Task: estimate the hybrid DFT (HSE06) result for BaSrScTiO6 in F-43m (remark: doubtful: the cell and its end members may not have kept one structure).
Answer: alloy formation enthalpy from the Fm-3m parent compounds Ba2ScTiO6 and Sr2ScTiO6 11.73 meV/atom